We ran HSE06 (partly with r²SCAN force constants) + T-matrix and Boltzmann transport on carbon on the arsenic site (CAs) in cubic boron monoarsenide (space group F-43m) (charge -1, no free-carrier scattering, 1e20 defects/cm³) (remark: the same calculation in r2SCAN missed its lab check on dopants that give free carriers; from a small supercell, whose images affect the defect strongly) and found that its κ<sub>lat</sub>(200 K) is 315 W/m-K, its κ<sub>lat</sub>(400 K) is 191 W/m-K and its κ<sub>lat</sub>(600 K) is 149 W/m-K.
When calcium on the indium site (CaIn) in bixbyite diindium trioxide (C2-symmetric In site, charge -1, no free-carrier scattering, 1e20 defects/cm³) is calculated with PBEsol (partly with r²SCAN force constants) + T-matrix and Boltzmann transport (remark: the same calculation in r2SCAN missed its lab check on dopants that give free carriers; the defect's scattering is probably a little low), the κ<sub>lat</sub>(200 K) is 20.6 W/m-K, the κ<sub>lat</sub>(400 K) is 8.92 W/m-K and the κ<sub>lat</sub>(600 K) is 5.95 W/m-K.
We ran HSE06 (partly with r²SCAN force constants) + T-matrix and Boltzmann transport on boron on the gallium site (BGa) in α-gallium sesquioxide (neutral, B relaxed off the site, 1e20 defects/cm³, averaged over directions) (remark: the same calculation in r2SCAN missed its lab check; the change in the bonds probably reaches beyond the atoms calculated) and found that its κ<sub>lat</sub>(200 K) is 19.0 W/m-K, its κ<sub>lat</sub>(400 K) is 9.36 W/m-K and its κ<sub>lat</sub>(600 K) is 6.40 W/m-K.
We ran HSE06 (partly with r²SCAN force constants) + T-matrix and Boltzmann transport on yttrium on the aluminum site (YAl) in sapphire (aluminum(III) oxide) (neutral, 1e20 defects/cm³, averaged over directions) (remark: the same calculation in r2SCAN missed its lab check) and found that its κ<sub>lat</sub>(200 K) is 43.2 W/m-K, its κ<sub>lat</sub>(400 K) is 20.2 W/m-K and its κ<sub>lat</sub>(600 K) is 13.9 W/m-K.
When Be on Si's site in zinc-blende GeSi (space group F-43m) (ordered model, charge -2, no free-carrier scattering, 1e20 defects/cm³) is calculated with HSE06 (partly with r²SCAN force constants) + T-matrix and Boltzmann transport (remark: the same calculation in r2SCAN missed its lab check on dopants that give free carriers; the change in the bonds probably reaches beyond the atoms calculated; the real, disordered material conducts heat much less well), the κ<sub>lat</sub>(200 K) is 145 W/m-K, the κ<sub>lat</sub>(400 K) is 78.5 W/m-K and the κ<sub>lat</sub>(600 K) is 54.2 W/m-K.
We ran PBEsol (partly with r²SCAN force constants) + T-matrix and Boltzmann transport on lanthanum on the carbon site (LaC) in 3C-carborundum (charge +3, La relaxed off the site, no free-carrier scattering, 1e20 defects/cm³) (remark: the same calculation in r2SCAN missed its lab check on dopants that give free carriers; the defect's scattering is probably a little low; may not be converged in the phonon mesh; from a small supercell, whose images affect the defect strongly) and found that its κ<sub>lat</sub>(200 K) is 148 W/m-K, its κ<sub>lat</sub>(400 K) is 102 W/m-K and its κ<sub>lat</sub>(600 K) is 79.9 W/m-K.
We ran PBEsol (partly with r²SCAN force constants) + T-matrix and Boltzmann transport on the boron interstitial (B<sub>i</sub>) in aluminium nitride (charge +1, no free-carrier scattering, 1e20 defects/cm³, averaged over directions) (remark: the same calculation in r2SCAN missed its lab check on dopants that give free carriers; the defect's scattering is probably a little low) and found that its κ<sub>lat</sub>(200 K) is 215 W/m-K, its κ<sub>lat</sub>(400 K) is 110 W/m-K and its κ<sub>lat</sub>(600 K) is 77.1 W/m-K.
We ran HSE06 (partly with r²SCAN force constants) + T-matrix and Boltzmann transport on the silicon interstitial (Si<sub>i</sub>) in diamond (carbon) (neutral, 2 unpaired electrons, 1e20 defects/cm³) (remark: the same calculation in r2SCAN missed its lab check; leaves out scattering by the defect's spin or reorientation; from a small supercell, whose images affect the defect strongly) and found that its κ<sub>lat</sub>(200 K) is 1190 W/m-K, its κ<sub>lat</sub>(400 K) is 484 W/m-K and its κ<sub>lat</sub>(600 K) is 402 W/m-K.
When the oxygen interstitial (O<sub>i</sub>) in aluminium arsenide (charge -2, no free-carrier scattering, 1e20 defects/cm³) is calculated with HSE06 (partly with r²SCAN force constants) + T-matrix and Boltzmann transport (remark: the same calculation in r2SCAN missed its lab check on dopants that give free carriers; the defect's scattering is probably a little low), the κ<sub>lat</sub>(200 K) is 46.0 W/m-K, the κ<sub>lat</sub>(400 K) is 27.6 W/m-K and the κ<sub>lat</sub>(600 K) is 20.5 W/m-K.
When phosphorus on the nitrogen site (PN) in β-trisilicon tetranitride (6h N site, charge +1, 1 unpaired electron, no free-carrier scattering, 1e20 defects/cm³, averaged over directions) is calculated with r²SCAN + T-matrix and Boltzmann transport (remark: this method missed its lab check on dopants that give free carriers; the defect's scattering is probably a little low; leaves out scattering by the defect's spin or reorientation; this method makes the pure crystal's conductivity far too high), the κ<sub>lat</sub>(200 K) is 106 W/m-K, the κ<sub>lat</sub>(400 K) is 62.8 W/m-K and the κ<sub>lat</sub>(600 K) is 46.0 W/m-K.
When Mn on Mg's site in MgO (space group Fm-3m) (neutral, 5 unpaired electrons, 1e20 defects/cm³) is calculated with r²SCAN + T-matrix and Boltzmann transport (remark: this method missed its lab check; leaves out scattering by the defect's spin or reorientation), the κ<sub>lat</sub>(200 K) is 69.1 W/m-K, the κ<sub>lat</sub>(400 K) is 34.0 W/m-K and the κ<sub>lat</sub>(600 K) is 21.9 W/m-K.
We ran r²SCAN + T-matrix and Boltzmann transport on a vacancy on O's site in ZnInGaO4 (space group R3m) (ordered model, (1 Zn + 3 In)-coordinated O site, charge +2, no free-carrier scattering, 1e20 defects/cm³, averaged over directions) (remark: this method missed its lab check on dopants that give free carriers; the defect's scattering is probably a little low; the real, disordered material conducts heat much less well; a lower structure may have been missed; this charge state may not be the stable one) and found that its κ<sub>lat</sub>(200 K) is 31.8 W/m-K, its κ<sub>lat</sub>(400 K) is 14.7 W/m-K and its κ<sub>lat</sub>(600 K) is 9.71 W/m-K.
When hydrogen on the phosphorus site (HP) in zincblende aluminum monophosphide (space group F-43m) (charge +2, H relaxed off the site, no free-carrier scattering, 1e20 defects/cm³) is calculated with r²SCAN + T-matrix and Boltzmann transport (remark: this method missed its lab check on dopants that give free carriers; the defect's scattering is probably a little low), the κ<sub>lat</sub>(200 K) is 55.8 W/m-K, the κ<sub>lat</sub>(400 K) is 33.3 W/m-K and the κ<sub>lat</sub>(600 K) is 24.7 W/m-K.
We ran r²SCAN + T-matrix and Boltzmann transport on beryllium on the hafnium site (BeHf) in monoclinic hafnium(IV) oxide (space group P2<sub>1</sub>/c) (charge -2, Be relaxed off the site, like an interstitial beside a vacancy, no free-carrier scattering, 1e20 defects/cm³, averaged over directions) (remark: this method missed its lab check on dopants that give free carriers; the defect's scattering is probably a little low; the host's anharmonic force constants fit less well than usual) and found that its κ<sub>lat</sub>(200 K) is 13.9 W/m-K, its κ<sub>lat</sub>(400 K) is 7.76 W/m-K and its κ<sub>lat</sub>(600 K) is 5.56 W/m-K.
When Hf on B's site in zinc-blende BP (space group F-43m) (charge +1, Hf relaxed off the site, no free-carrier scattering, 1e20 defects/cm³) is calculated with HSE06 (partly with r²SCAN force constants) + T-matrix and Boltzmann transport (remark: the same calculation in r2SCAN missed its lab check on dopants that give free carriers; from a small supercell, whose images affect the defect strongly), the κ<sub>lat</sub>(200 K) is 140 W/m-K, the κ<sub>lat</sub>(400 K) is 86.6 W/m-K and the κ<sub>lat</sub>(600 K) is 68.6 W/m-K.
When silicon on the nitrogen site (SiN) in cubic boron nitride (charge -1, no free-carrier scattering, 1e20 defects/cm³) is calculated with PBEsol (partly with r²SCAN force constants) + T-matrix and Boltzmann transport (remark: the same calculation in r2SCAN missed its lab check on dopants that give free carriers; the defect's scattering is probably a little low), the κ<sub>lat</sub>(200 K) is 1000 W/m-K, the κ<sub>lat</sub>(400 K) is 369 W/m-K and the κ<sub>lat</sub>(600 K) is 280 W/m-K.